Cu12Au3Zn (P4/mmm, no. 123) by r2SCAN → ⟨ε_2^inter⟩ (800–2500 nm) 16
Y5Ge6 (Cmmm) by r2SCAN → ⟨ε_2^inter⟩ (800–2500 nm) 29
Y2Rh2Ag (P4/mbm, no. 127) by r2SCAN → ⟨ε_2^inter⟩ (800–2500 nm) 28
Ni4PdPt3 (P4/mmm, no. 123) by r2SCAN → ⟨ε_2^inter⟩ (800–2500 nm) 46
Nb2VRh9 (P4/mmm, no. 123) by r2SCAN → ⟨ε_2^inter⟩ (800–2500 nm) 50
HfTaSnC (P-3m1) by r2SCAN → ⟨ε_2^inter⟩ (800–2500 nm) 32
Ca2Cu3AgAs4 (P-4m2, no. 115) by r2SCAN → ⟨ε_2^inter⟩ (800–2500 nm) 19
CaLa2Zn4Si4 (Immm, no. 71) by r2SCAN → ⟨ε_2^inter⟩ (800–2500 nm) 21
HfGaSi (Cmcm, no. 63) by r2SCAN → ⟨ε_2^inter⟩ (800–2500 nm) 25
Hf6Sn2As (P-62m) by r2SCAN → ⟨ε_2^inter⟩ (800–2500 nm) 34
Ta4NbW5 (P4/mmm, no. 123) by r2SCAN → ⟨ε_2^inter⟩ (800–2500 nm) 21
EuCdSn (P63mc) by r2SCAN → ⟨ε_2^inter⟩ (800–2500 nm) 13
Rh5Ga4Sn (P4/mmm) by r2SCAN → ⟨ε_2^inter⟩ (800–2500 nm) 31
TiPt2Zn (I4/mmm, no. 139) by r2SCAN → ⟨ε_2^inter⟩ (800–2500 nm) 34
Hf3IrN (Cmcm, no. 63) by r2SCAN → ⟨ε_2^inter⟩ (800–2500 nm) 32
Zr4AuC3 (P6_3/mmc, no. 194) by r2SCAN → ⟨ε_2^inter⟩ (800–2500 nm) 32